Compound	Space group	Case	Functional	Remark	Result
AlNiCa	-	thin film exposing the (010) face, thickness: approx. 8 Å, indexing: ordered cell, substitution: Co for outermost Ni	r2SCAN	doubtful: the result may owe much to the strain of another method's geometry	WF 2.91 eV
AlAgGeSe₄	I4̄	Cl atom occupying a Se lattice site, on 1 of 20 sublattice sites	PBEsol	-	net magnetic moment of the simulation cell (spin only) 1 μ_B; maximum local spin moment 0.208 μ_B
La₂CaSe₄	P2/m	Bi atom occupying a Ca lattice site, on 1 of 4 sublattice sites	TASK	-	computed E_gap (HOMO-LUMO) 0.069 eV
ZnMgGe₃O₈	Cm	Sb atom occupying a Ge lattice site (site 1 of 2), doped with 16.7% antimony	r2SCAN	-	computed max. energy gap near EF 2.622 eV; computed E_gap (HOMO-LUMO) 0.000 eV